{"compound": "In2NP", "space_group": "P3m1", "system": "As substituting for N (site 1 of 3), 1 in 9", "method": "PET-OMat-S+D3(BJ) (machine-learned potential)", "energy of substitution [eV]": -0.7}
{"compound": "Ca2TiNi3As4", "space_group": "C222", "system": "P substituting for As (site 2 of 3), 1 in 12", "method": "HSE06", "energy of substitution [eV]": -0.3}
{"compound": "Ti10Ge3Si3", "space_group": "Amm2", "system": "Sb substitutional on Si (SbSi) (site 2 of 2), 1 in 6", "method": "HSE06", "remark": "doubtful: it includes the strain energy of another functional's geometry", "energy of substitution [eV]": 0.9}
{"compound": "stannite-type Cu2ZnGeTe4", "system": "Pb substitutional on Ge (PbGe), 1 in 4", "method": "SevenNet-0 (machine-learned potential)", "energy of substitution [eV]": 0.1}
{"compound": "Y3O4Cl", "space_group": "Cmcm", "system": "N substitutional on O (NO) (site 1 of 3), 1 in 16", "method": "PBEsol", "energy of substitution [eV]": 5.8}
{"compound": "Ti5CrN6", "space_group": "C2/m", "system": "W substituting for Ti (site 3 of 3), 1 in 15", "method": "MS-B86bl", "remark": "not the ground state; doubtful: it includes the strain energy of another functional's geometry", "energy of substitution [eV]": 3.7}
{"compound": "MgNbIrNi", "space_group": "F-43m", "system": "Ru substitutional on Ir (RuIr), 1 in 8", "method": "AM05", "remark": "doubtful: it includes the strain energy of another functional's geometry", "energy of substitution [eV]": 0.7}
{"compound": "ThCoSb", "space_group": "F-43m", "system": "Pt substitutional on Co (PtCo), 1 in 8", "method": "r²SCAN+rVV10", "energy of substitution [eV]": -1.1}
{"compound": "CdZn5S2Se4", "space_group": "P3m1", "system": "Cl substitutional on Se (ClSe) (site 1 of 4), 1 in 12", "method": "r2SCAN", "energy of substitution [eV]": 1.5}
{"compound": "B2 TiCo", "space_group": "Pm-3m", "system": "Cr substituting for Ti, 1 in 16", "method": "PBEsol", "energy of substitution [eV]": 1.1}
{"compound": "L12 PtNi3", "space_group": "Pm-3m", "system": "Re substitutional on Pt (RePt), 1 in 8", "method": "r2SCAN", "energy of substitution [eV]": 1.3}
{"compound": "InGa7P8", "space_group": "Amm2", "system": "N substitutional on P (NP) (site 3 of 4), 1 in 16", "method": "LDA", "remark": "doubtful: it includes the strain energy of another functional's geometry", "energy of substitution [eV]": 0.7}
{"compound": "Ca2Mg3Zn", "space_group": "R-3m", "system": "Au substitutional on Zn (AuZn), 1 in 4", "method": "LDA", "remark": "doubtful: it includes the strain energy of another functional's geometry", "energy of substitution [eV]": -1.3}
{"compound": "chalcopyrite copper gallium sulfide", "system": "I substitutional on S (IS), 1 in 16", "method": "LDA", "remark": "doubtful: it includes the strain energy of another functional's geometry", "energy of substitution [eV]": 2.2}
{"compound": "Ba3Mn2WO9", "space_group": "P-3m1", "system": "Mg substitutional on Mn (MgMn), 1 in 4", "method": "r2SCAN", "energy of substitution [eV]": -1.6}
{"compound": "TiSnSe4", "space_group": "P-3m1", "system": "Ga substituting for Sn, 1 in 8", "method": "PET-OMat-S (machine-learned potential)", "remark": "doubtful: it includes the strain energy of another functional's geometry", "energy of substitution [eV]": 0.3}
{"compound": "ScIn7N8", "space_group": "C2/m", "system": "O substitutional on N (ON) (site 1 of 4), 1 in 16", "method": "HSE06", "remark": "doubtful: it includes the strain energy of another functional's geometry", "energy of substitution [eV]": -2.1}
{"compound": "LaZnIn", "space_group": "P31m", "system": "Al substitutional on Zn (AlZn) (next to 3 In and 6 La), 1 in 9", "method": "r²SCAN+D3(BJ)-ATM", "energy of substitution [eV]": 0.0}
{"compound": "Cs2NaLi3As2", "space_group": "Pm", "system": "Hg substitutional on Na (HgNa), 1 in 4", "method": "vdW-DF-cx", "remark": "doubtful: it includes the strain energy of another functional's geometry", "energy of substitution [eV]": 0.3}
{"compound": "Zr4O", "space_group": "R-3", "system": "C substituting for O (site 1 of 2), 1 in 6", "method": "HSE06", "energy of substitution [eV]": 3.8}
{"compound": "Cu2CdGeSe2Te2", "space_group": "C2", "system": "Fe substitutional on Ge (FeGe), 1 in 4", "method": "r²SCAN+rVV10", "energy of substitution [eV]": 0.3}
{"compound": "RbK2Cu3As2", "space_group": "R-3m", "system": "P substitutional on As (PAs), 1 in 8", "method": "PET-OMat-S (machine-learned potential)", "energy of substitution [eV]": -0.1}
{"compound": "LaAuS2", "space_group": "Pnnm", "system": "Cl substitutional on S (ClS), 1 in 16", "method": "PBEsol", "energy of substitution [eV]": 0.5}
{"compound": "chalcopyrite copper aluminum diselenide", "system": "In substitutional on Al (InAl), 1 in 8", "method": "r²SCAN+D3(BJ)+SOC", "energy of substitution [eV]": 0.9}